Calculated properties

r²SCAN predicts that Ni₂Co₁₀Fe₃ThLa₂ [C2] has a largest atomic moment of 2.91 μB, a magnetisation of 1.03 T, a size of the spin polarisation at Fermi level of 61 % and a lead of parallel spins over the best other order of 34 meV per magnetic atom. r²SCAN predicts that Au2ScRuO6 [C2] has a largest atomic moment of 1.36 μB, a magnetisation of 0.00 T, a size of the spin polarisation at Fermi level of 0.00 % and a lead of parallel spins over the best other order of -36 meV per magnetic atom. r²SCAN predicts that RuTlO₄ [P2/c] has a largest atomic moment of 1.32 μB, a magnetisation of 0.00 T and a lead of parallel spins over the best other order of -110 meV per magnetic atom. r²SCAN predicts that Zn₃Mn₂V₅ [Pmmm] has a largest atomic moment of 3.15 μB, a magnetisation of 0.00 T and a size of the spin polarisation at Fermi level of 0.00 %. r²SCAN gives Li4Hf2TiS6 [P21/m] (remark: the magnetic order is undecided) a largest atomic moment of 0.83 μB, a magnetisation of 0.06 T, a size of the spin polarisation at Fermi level of 45 % and a lead of parallel spins over the best other order of 4 meV per magnetic atom. r²SCAN predicts that ScGa4N5 [P3m1] (remark: the magnetic order is undecided) has a largest atomic moment of 0.17 μB, a magnetisation of 0.00 T, a size of the spin polarisation at Fermi level of 0.00 % and a lead of parallel spins over the best other order of -2 meV per magnetic atom. r²SCAN gives Ni₂MnY₂ [Cmce] a largest atomic moment of 3.68 μB, a magnetisation of 0.00 T, a size of the spin polarisation at Fermi level of 0.00 % and a lead of parallel spins over the best other order of -33 meV per magnetic atom. r²SCAN gives BaFe2GeSe6 [P32] a largest atomic moment of 3.42 μB, a magnetisation of 0.00 T and a lead of parallel spins over the best other order of -415 meV per magnetic atom. r²SCAN gives LaMnPd6 [Fm-3m] a largest atomic moment of 4.36 μB, a magnetisation of 0.00 T, a size of the spin polarisation at Fermi level of 0.00 % and a lead of parallel spins over the best other order of -29 meV per magnetic atom. r²SCAN+U gives FeCu₄Ca₂LiO₈ [P-4m2] a largest atomic moment of 2.70 μB, a magnetisation of 0.00 T and a lead of parallel spins over the best other order of -32 meV per magnetic atom. r²SCAN gives YMn2Fe3 [P6mm] a largest atomic moment of 3.34 μB, a magnetisation of 0.00 T, a size of the spin polarisation at Fermi level of 0.00 % and a lead of parallel spins over the best other order of -19 meV per magnetic atom. r²SCAN predicts that GaCuTi₆ [Pm-3] (remark: the magnetic order is undecided) has a largest atomic moment of 0.06 μB, a magnetisation of 0.05 T, a size of the spin polarisation at Fermi level of 14 % and a lead of parallel spins over the best other order of 0.0 meV per magnetic atom.